According to HSE06, TiNbO4 in I-4m2 has a volume of 12.4 Å³/atom. At the LDA level, Sc2BiO2 in No. 139 shows a volume of 16.2 Å³/atom. At the SevenNet-l3i5 (machine-learned potential) level, SrSi2-type BaSi2 (uniaxial strain ε = +1.5% along [001]) shows a lowest optical phonon at the zone centre (negative if imaginary) of 51.38 cm⁻¹. At the PBEsol level, HfZrTi2Ni4Ge4 in Pm (+3.38% shear strain between [010] and [001]) shows a calculated band gap of 0.52 eV. At the HSE06 level, Cd5ZnSSe5 in No. 146 (-0.5% (0001) biaxial strain) shows a calculated smallest direct gap of 1.755 eV, an energy relative to the unstrained cell of 0.400 meV/atom and a mean in-plane stress, positive in tension of -0.473 GPa. At the HSE06+D3 level, TiAs2S6 in No. 146 (+0.75% (0001) biaxial strain) shows a lowest optical phonon at the zone centre (negative if imaginary) of 96.59 cm⁻¹. According to HSE06, NiAuPb2 in No. 164 (under biaxial strain of -3.6% in the (10-10) plane, other dimensions fixed) has a density of states within about 0.2 eV of the Fermi level of 0.397 states/eV per atom, a mean Fermi velocity of 9.739 10⁵ m/s, an energy relative to the unstrained cell of 33.15 meV/atom and a mean in-plane stress, positive in tension of -7.791 GPa. According to r²SCAN, SrPb2Bi in No. 123 (-0.8% (110) biaxial strain) (remark: without LO-TO splitting) has a highest zone-center phonon frequency of 126 cm-1. At the r²SCAN level, LiRuIn2 in Fm-3m shows a phonon-limited resistivity at 300 K of 11.3 μΩ cm. According to r²SCAN, Sc3InN4 in I4/mmm (at 4.5 GPa) has a volume of 11.5 Å³/atom. At the Stillinger-Weber (force field) level, Cd3Hg2Se5 in No. 119 (uniaxial strain ε = -2% along [100]) shows a lowest optical phonon at the zone centre (negative if imaginary) of 43.18 cm⁻¹. According to PET-OMAD-S (machine-learned potential), KSrBiBr6 in No. 149 has a lowest optical phonon at the zone centre (negative if imaginary) of 18.68 cm⁻¹.